{"compound": "MgSe2O5", "space_group": "C2/c", "method": "PBE+D3(BJ)", "electron band mass [m0]": 1.67}
{"compound": "beryllium sulfate (BeSO₄)", "space_group": "F4̄3m, #216", "method": "DFT-LDA", "remark": "doubtful", "directionally averaged hole effective mass (harmonic mean) [m0]": 1.728}